Ba₄SiP₄ (P4₂/nmc) by r2SCAN+rVV10 → pressure coefficient of the band gap dE_g/dP -32.0 meV/GPa, calculated band gap volume deformation potential 1.42 eV, calculated volume deformation potential of the minimum direct band gap 1.03 eV, K 44.2 GPa
FeNi4Rh (P6/mmm) by DFT (r2SCAN) → occupation n_3d per Fe atom 6.5, normalized first moment of the occupied Fe 3d projected density of states about EF -3.59 eV, occupation n_3d per Ni atom 8.8, normalized first moment of the occupied Ni 3d projected density of states about EF -2.28 eV, occupation n_4d per Rh atom 8.4, normalized first moment of the occupied Rh 4d projected density of states about EF -2.96 eV
LaRhCu₂ (Pmmn) by DFT (r2SCAN) → bulk modulus B0 94 GPa
Sr₄V₃O₁₀ (Immm) by r2SCAN+U → average Bader charge of Sr 1.61 e, average Bader charge of V 2.19 e, average Bader charge of O -1.30 e
LaTi2Co2 (I4/mmm) by DFT (r2SCAN) → principal EFG component Vzz at the La site 8.42 ×10²¹ V/m², La quadrupolar asymmetry parameter ηQ 0.00, absolute value of eQV_zz/h at the lanthanum nucleus 41.9 MHz, highest nuclear quadrupole resonance frequency of lanthanum 8.99 MHz, principal EFG component Vzz at the Ti site 5.11 ×10²¹ V/m², Ti quadrupolar asymmetry parameter ηQ 0.00
Ba₂BiMnO₆ (Fm3̄m) by r2SCAN+U → spectral position of the reflectivity minimum 400 nm, reflectance at the dip 7 %
Rb3Nd2DySe6 (C2/m) by r2SCAN+rVV10 → energy offset between the first and second valence bands 0.00 eV
TaNiSi (Pnma) by DFT (r2SCAN) → Fermi-level DOS including spin-orbit effects 0.53 per eV per atom, atomization energy per atom with SOC 6.29 eV per atom
Zr₂Pd₂Zn₃ (C2/m) by DFT (r2SCAN) → density of electronic states at εF 0.54 per eV per atom
MgNi6Al8 (R-3) by DFT (r2SCAN) → abs. cross section per particle volume (small sphere in water, 400–700 nm) 18 μm²/μm³, abs. cross section per particle volume (small sphere in water, 700–1350 nm) 8.4 μm²/μm³
Ca4Mg3Au (P4/mmm) by DFT (r2SCAN) → elastic tensor component C11 50.2 GPa, elastic tensor component C12 20.1 GPa, elastic tensor component C13 26.9 GPa, elastic tensor component C33 32.2 GPa, elastic tensor component C44 28.4 GPa, elastic tensor component C66 13.8 GPa
CaTi₄N₆ (Cmcm) by r2SCAN shifted to the HSE06 gap → RI (long-wavelength limit) 3.40, electronic dielectric constant 11.5, refractive index n (λ = 589 nm) 3.48, Δn(λ → ∞) 0.314, birefringence Δn at 589 nm 0.438, direct-transition absorption onset at α = 1 × 10⁴ cm⁻¹ 1.51 eV
Mg5Zn (Amm2) by DFT (r2SCAN) → spectral width of the hyperbolic regime 0.00 eV, avg. Im ε_inter for λ from 800 to 2500 nm 85
Mg₂Zn₃Ge (R3̄m) by DFT (r2SCAN) → interband part of Im ε(ω) at a photon energy of 0.5 eV 44, interband part of Im ε(ω) at a photon energy of 0.75 eV 65, interband part of Im ε(ω) at a photon energy of 1 eV 80, interband part of Im ε(ω) at a photon energy of 1.25 eV 47, interband part of Im ε(ω) at a photon energy of 1.5 eV 35, interband part of Im ε(ω) at a photon energy of 2 eV 25
Pd₂ZrIn (P6₃/mmc) by DFT (r2SCAN) → principal EFG component Vzz at the Pd site -3.32 ×10²¹ V/m², Pd quadrupolar asymmetry parameter ηQ 0.00, absolute value of eQV_zz/h at the palladium nucleus 53.0 MHz, highest nuclear quadrupole resonance frequency of palladium 15.9 MHz, principal EFG component Vzz at the Zr site -7.00 ×10²¹ V/m², Zr quadrupolar asymmetry parameter ηQ 0.00
Ag₂F₅ (P1̄) by DFT (r2SCAN) → hole mass along an axis tilted 17° from [111] 1.4 m_0, hole mass along an axis tilted 9° from [11̄0] 4.9 m_0, hole mass along an axis tilted 23° from [111̄] 6.7 m_0
Tl₂SiSeS₂ (P1̄) by r2SCAN+rVV10 → occupation n_6s per Tl atom 1.9, VBM-referenced center of mass of the occupied Tl 6s partial DOS -4.20 eV, occupation n_6p per Tl atom 0.9, occupation n_3p per Si atom 2.2, occupation n_4p per Se atom 4.5, VBM-referenced center of mass of the occupied Se 4p partial DOS -1.92 eV
C₅H₄Br₁₃Cu₅N (P1̄) by r2SCAN+rVV10 → magnetic moment per atom 0.04 μB per atom
K2AgMnBr6 (C2/m) by r2SCAN+U+rVV10 → formation enthalpy -1.27 eV per atom
Pd6Sn2Ge (P-62m) by DFT (r2SCAN) → mean Bader atomic volume of palladium 17.1 Å^3, mean Bader atomic volume of tin 16.4 Å^3, mean Bader atomic volume of germanium 12.3 Å^3
Fe3Pd12Cu (P4/mmm) by DFT (r2SCAN) → plasma energy ħω_p 5.43 eV, rms Fermi velocity ⟨v_F²⟩^(1/2) 4.91 ×10⁵ m/s, ρ0λ product 11.0 ×10⁻¹⁶ Ω m², ħω_p,min 5.29 eV, max. plasma freq. 5.50 eV, resistivity scaling figure of merit ρλ for the best axis 10.2 ×10⁻¹⁶ Ω m²
BaGaBi₃ (Pmn2₁) by r2SCAN+rVV10 → average Bader charge of Ba 1.27 e, average Bader charge of Ga -0.06 e, average Bader charge of Bi -0.40 e
Pu₄Sb₂AsN₂ (C2/m) by DFT (r2SCAN) → N_6d(EF) of Pu in states/(eV·Pu atom) 0.16, N_5f(EF) of Pu in states/(eV·Pu atom) 1.07, N_5s(EF) of Sb in states/(eV·Sb atom) 0.009, N_5p(EF) of Sb in states/(eV·Sb atom) 0.21, N_4s(EF) of As in states/(eV·As atom) 0.005, N_4p(EF) of As in states/(eV·As atom) 0.21
NiPtCrO₆ (P3̄1c) by r2SCAN+U → occupation n_3d per Ni atom 8.1, normalized first moment of the occupied Ni 3d projected density of states about EF -3.10 eV, occupation n_5d per Pt atom 7.3, normalized first moment of the occupied Pt 5d projected density of states about EF -4.68 eV, occupation n_3d per Cr atom 3.9, normalized first moment of the occupied Cr 3d projected density of states about EF -3.32 eV
C₁₄H₁₂Fe₂N₂O₆ (P2₁/c) by r2SCAN+rVV10 shifted to the HSE06 gap → RI (long-wavelength limit) 1.85, electronic dielectric constant 3.41, refractive index n (λ = 589 nm) 1.91, Δn(λ → ∞) 0.101, birefringence Δn at 589 nm 0.128, Abbe's number 17
C31H34Co3O6P3 (P1) by r2SCAN+rVV10 shifted to the HSE06 gap → direct-transition absorption onset at α = 1 × 10⁴ cm⁻¹ 3.20 eV, calculated absorption threshold measured from the band-gap energy 0.00 eV, direct-transition absorption onset at α = 10 × 10⁴ cm⁻¹ 3.20 eV, α_dir(589 nm) 0.00 per μm, ideal PCE at 0.5 μm absorber thickness (direct transitions only) 1.1 %
TlBeMnS₃ (Cmcm) by DFT (r2SCAN) → average Bader charge of Tl 0.69 e, average Bader charge of Be 1.67 e, average Bader charge of Mn 1.35 e, average Bader charge of S -1.24 e
TiMnRhIr (F-43m) by DFT (r2SCAN) → density of electronic states at εF 0.21 per eV per atom
La₃Co₄Ge₄ (I4̄3m) by r2SCAN + SOC → La orbital moment for magnetization along the a axis -0.004 μ_B, Co orbital moment for magnetization along the a axis 0.042 μ_B
O3-LiFeO₂ by r2SCAN+U → mh (∥ ab) 1.9 m_0
Mg₁₄CrVO₁₆ (Pmmm) by r2SCAN+U → atomic volume 9.5 Å³ per atom
ZrWMn (Imma) by DFT (r2SCAN) → G-modulus 79.2 GPa, Young's modulus E 206 GPa, ν 0.30, density ρ 10.8 g cm⁻³, K 168 GPa, elastic anisotropy index Aᵁ 0.23